Computed values

[HSE06 hybrid DFT] β-Si3N4 (space group P63/m), B on Si's site next to interstitial H, charge -1, spin 1/2, about C1 symmetry, nucleus: N with 3 Si at 1.73 to 1.76 Å, 2.46 Å from the atom with the most spin (remark: this charge is never the stable one): principal component of A(¹⁴N) with the smallest absolute value = 2.17 MHz, nitrogen-14 hyperfine interaction tensor eigenvalue with the middle absolute value = 2.19 MHz, largest-magnitude principal value of the ¹⁴N hyperfine tensor = 9.62 MHz, part of the ¹⁴N hyperfine constant a_iso due to core-electron spin polarization = -2.24 MHz